{"formula": "interstitial Ti impurity in hydrogenated silicon carbonitride dielectric (amorphous SiCN:H, [H] = 39 at.%)", "case": "q = 0, average of the lowest-energy sites of the cells", "xc": "r2SCAN meta-GGA", "remark": "the glass is a bond-switching model", "QTAIM charge of Ti [e]": 1.79, "total spin moment M_tot [μ_B]": 0.5}
{"formula": "hydroxylated anatase TiO2(001) at a terminal OH coverage of 4.7 nm⁻²", "case": "surface Ti atom (bonded to 4 O, and to O of the adsorbate; 1.5 Å below the adsorbate-free surface's top heavy atom) beside the adsorbed product of the step OH* + AcOH → OAc* + H2O, surface coverage 0.78 nm⁻²", "xc": "r2SCAN on r2SCAN+rVV10 geometries", "remark": "the real surface's full reconstruction is left out; the product may have lower forms", "ground-state Bader charge of Ti [e]": 2.29, "atoms-in-molecules (AIM) charge on Ti with the core vacancy present and its charge counted [e]": 2.08}
{"formula": "interstitially incorporated Ti in amorphous HfSiO4", "case": "charge state q = 0, arithmetic mean over cells", "xc": "r2SCAN meta-GGA", "remark": "a learned potential made the glass", "q_Bader(Ti) at the starting point of migration [e]": 1.43, "total magnetization at the starting point of the migration path [μ_B]": 2, "closest-atom distance from Ti at the starting site for migration [Å]": 2.16, "lattice strain energy of the amorphous network before the migration jump [eV]": 4.91}